compound & symmetry & case & theory & remark & result \\
\hline
Ho3Te2 & Pnma & - & r2SCAN & −3.02 eV on another face & adsorption energy of CO by r2SCAN -3.60 eV \\
TiNb4C4 & C2/m & (31-2) surface, slab: large & r2SCAN & - & adsorption energy of CO by r2SCAN -2.488 eV \\
Ga3Ru4Mo(1 0 0) & I4/mmm & - & r2SCAN & - & adsorption energy of CO by r2SCAN -2.175 eV \\
Ir3Hf(1 1 1) & Pm-3m & - & r2SCAN & - & adsorption energy of CO by r2SCAN -2.47 eV \\
NiPtGe2 & P21/m & - & r2SCAN & −1.81 eV on another face & adsorption energy of CO by r2SCAN -0.94 eV \\
Pt9Mn2Ta(1 1 3) & P4/mmm & - & r2SCAN & - & adsorption energy of CO by r2SCAN -1.97 eV; adsorption energy of C by r2SCAN 1.57 eV; adsorption energy of C less that of CO by r2SCAN 3.54 eV \\
fcc Pd(1 1 1) & - & - & r2SCAN & - & adsorption energy of CO by r2SCAN -2.09 eV \\
L12 Pt3Y(1 1 1) & Pm-3m & - & r2SCAN & - & adsorption energy of CO by r2SCAN -2.159 eV \\
Pt3Tm5 & P63/mcm & - & r2SCAN & −3.03 eV on another face & adsorption energy of CO by r2SCAN -2.451 eV \\
CePtGe2 & Immm & (105) surface & r2SCAN & - & adsorption energy of CO by r2SCAN -1.048 eV \\
Pd6S & P-31c & - & r2SCAN & −2.00 eV on another face & adsorption energy of CO by r2SCAN -2.243 eV \\
AlRu4Si3 & I4/mmm & - & r2SCAN & - & adsorption energy of CO by r2SCAN -2.048 eV \\
Pd7Mn(1 1 1) & Fm-3m & - & r2SCAN & - & adsorption energy of CO by r2SCAN -2.022 eV \\
Pt3Ge2(1 1 0) & Cmcm & - & r2SCAN & - & adsorption energy of CO by r2SCAN -1.02 eV \\
RuBe4Zn & F-43m & (111) surface, slab: large & r2SCAN & - & adsorption energy of CO by r2SCAN -2.122 eV \\
tetragonal WSi2(1 1 0) & - & - & r2SCAN & - & adsorption energy of CO by r2SCAN -2.203 eV \\